Simulation summary

Crystal & Space group & Functional & Formation energy [eV atom⁻¹] & measured \\
\hline
In2Al3Ga3As8 & C2 & PBEsol & -0.31 & - \\
theta-Al2Cu & I4/mcm & r2SCAN & -0.16 & formation enthalpy = -9.75 kcal/mol (298 K) \\